{"compound": "SnSiGe2", "space_group": "P3m1", "method": "GGA-PBEsol", "a [Å]": 4.123, "length of lattice vector c [Å]": 20.25, "ρ_calc [g/cm3]": 4.879, "mean distance to the closest neighbouring atom [Å]": 2.486}